Computed values

Formula, Symmetry, Case, Theory, Remark, Result
wet-etch step in which HF in water breaks the In-P bond of the InP cluster model In(OH)₂(H₂O)-PH₂, -, "1 further explicit water, [etchant] = 1 M, path with the metal binding the incoming group first", PBE0-D3(BJ)/SMD//B3LYP-D4, this method missed its lab check; includes the metal's uptake of water; the metal may hold too few waters, "Gibbs energy of the reactant complex relative to the separated reactants (25 °C) -13.1 kJ/mol; Gibbs energy of the first transition state relative to the separated reactants (H transfer, 25 °C) 60.6 kJ/mol; Gibbs energy of the first intermediate relative to the separated reactants (with the bond whole and no new group other than water on the metal, 25 °C) 32.2 kJ/mol; Gibbs energy of the second transition state relative to the separated reactants (In-F forms, 25 °C) 60.2 kJ/mol; Gibbs energy of the second intermediate relative to the separated reactants (with the bond whole and a new group other than water on the metal, 25 °C) 22.2 kJ/mol; Gibbs energy of the third transition state relative to the separated reactants (In-P breaks, 25 °C) 27.3 kJ/mol"
amorphous In-Ga-Zn oxide (In:Ga:Zn = 1:2:1), -, "Zn atom (neighbours O at 1.90, 2.00, 2.01 and 2.08 Å; nearest metal Ga at 2.79 Å; 2.09 Å from the defect) at an O vacancy (charge +2; the missing O was bonded to 1 In and 2 Zn; nearest metals Zn at 2.0 Å, In at 2.0 Å, Zn at 2.1 Å, Ga at 3.5 Å and In at 3.7 Å)", r2SCAN, "not checked against measurements; a learned potential made the glass; includes a lasting rearrangement of the glass; without the cell's charged background, about 0.2 eV higher per unit of positive charge; with the core hole its sign may differ", initial-state Zn 1s binding-energy shift (relative to its element's mean in the defect-free film) 0.86 eV; initial-state Zn 1s binding-energy shift (relative to the same atom without the defect) 0.86 eV
triclinic ordered GeSe0.75S0.25, No. 2, "Er dopant on a Ge site, at the 2i position of the ordered alloy, a site surrounded by 1 S and 2 Se atoms at 2.53 Å on average", HSE06, a further charge may be stable; this method missed its lab check, highest stable charge 1 e; lowest stable charge 0.00 e
HfZrO₄, Pc, "(Hᵢ–La_Hf) defect complex, polar orthorhombic phase, Hf and Zr in alternate (001) planes, charge -2, C1 symmetry, local vibrational mode: the highest of 3", r2SCAN, -, share of the mode's kinetic energy (on the defect's H) 0.98
atomic P on the TiN(100) surface, -, "P areal density 1.4 nm⁻², minimum-energy site", r²SCAN+rVV10 on rescaled rev-vdW-DF2 geometries, the same calculation in rev-vdW-DF2 missed its lab check on pure metals, "adsorption energy (P taken from gaseous PH3 minus 3/2 H2, negative if exothermic) -0.23 eV"
otherwise adsorbate-free GaN(112̄0) surface, -, "reaction H2(g) + C2H5* → H* + C2H6(g) (exchange with a surface group; the molecule's H atom bonds to the surface group's C atom, and the rest of the molecule stays on the surface) at a surface Ga atom, neighbouring N site occupied by H, cell area 1.14 nm²", r²SCAN+rVV10, -, Bader charge of the reacting C atom at the transition state -0.59 e
intermediate in the gas-phase ligand-exchange reaction WBr₅ + BCl₃ → WBr₄Cl + BBrCl₂, -, "doublet, with both the old and the new bonds", ωB97X-D3(BJ), -, entropy at 298 K and 1 bar relative to the separated reactants -179.1 J/(mol K); total Hirshfeld charge on the first reactant's atoms 0.16 e; net spin population on the first reactant's atoms 0.97
BaF₂(111) slab, -, "reaction Ba(NMe2)* + F* + HNMe2(g) → Ba(NMe2)2* + HF(g) at a top Ba atom (originally bonded to 7 F), A = 1.48 nm² per surface cell", ωB97M-V//r²SCAN+rVV10, not checked against measurements, reaction energy of the ligand's uptake 2.18 eV